Simulation summary

Within r2SCAN+rVV10, a Mo substitutional on Ta in TaCoSi in F-43m, no. 216 (1 in 8) (remark: doubtful: the moment doesn't fit the electron count, so bands are partly filled on this k-mesh) is found to have a net magnetic moment of the simulation cell (spin only) of 0.532 μB and a largest local spin magnetic moment μ_spin of 0.075 μB. Within MS0, Zn substituting for Ir in B2 IrAl in Pm-3m (1 in 16) (remark: doubtful: it includes the strain energy of another functional's geometry) is found to have a substitution energy E_sub of 1.95 eV. Within DFT-r2SCAN, the (010) surface of NaNiO2 in P21/c, no. 14 (13.5 Å film) is found to have a largest local spin magnetic moment μ_spin of 1.473 μB. Within r2SCAN+D3(BJ), a Br substitutional on Te in B2 BaTe (1 in 16) is found to have a theoretical widest band gap in the vicinity of the Fermi level of 1.233 eV and a theoretical ε(lowest unoccupied) − ε(highest occupied) of 0.000 eV.